rev-vdW-DF2//r2SCAN+rVV10 gives tetrakis(dimethylamido)hafnium adsorbed on a full inhibitor layer of iodoethane (bound by EtI → C2H5* + I*; 2.7 per nm²) on clean (111) facet of Cu (1.48 nm² supercell) (remark: not checked against measurements) a molecular E_ads, negative for exothermic adsorption of -0.63 eV. r2SCAN+rVV10 predicts that bis(ethylcyclopentadienyl)ruthenium adsorbed on a full inhibitor layer of ethanol (bound by EtOH + OH* → C2H5O* + H2O; 4.1 per nm²) on a-TiO₂ with a surface OH coverage of 4.1 per nm² (1.46 nm² supercell) (remark: not checked against measurements; one patch of a glass that a learned potential made) has a molecular E_ads, negative for exothermic adsorption of -0.75 eV. rev-vdW-DF2//r2SCAN+rVV10 gives HfCl4 adsorbed on a full inhibitor layer of 1,2,4-triazole (bound by triazole → C2H3N3*; 2.7 per nm²) on clean (110) facet of W (1.48 nm² supercell) (remark: not checked against measurements) a molecular E_ads, negative for exothermic adsorption of -1.52 eV. optB88-vdW//r2SCAN+rVV10 gives MoO2Cl2 adsorbed on a full inhibitor layer of 1-octanethiol (bound by OctSH + OH* → C8H17S* + H2O; 4.5 per nm²) on amorphous Al2O3 with 7.2 OH per nm² (1.11 nm² cell) (remark: not checked against measurements; one patch of a glass that a learned potential made; the slab has a lower form) a molecular E_ads, negative for exothermic adsorption of -0.51 eV.